Li₂InAlS₂Se₂ in C2 was studied in PBEsol, where its formation energy from the elements equals -1.03 eV atom⁻¹.
Within r2SCAN, Ir₂ZnGa in P4/mmm is found to have a cell volume per atom of 13.6 Å3/atom.